DFT results

Q: What does r2SCAN+rVV10 give for CuAl(11-2) (C2/m) on top of indium oxyfluoride (101) (Fddd)?
A: The minimum atom–atom distance between film and substrate is 1.76 Å and the interfacial dipole energy is -0.80 eV.